| crystal | space group | case | theory | directionally averaged hole effective mass (harmonic mean) [m_e] |
|---|---|---|---|---|
| ordered Sn0.25Si0.75C | Amm2, no. 38 | under uniaxial strain of -0.8% in the [100] direction | PBE | 0.468 |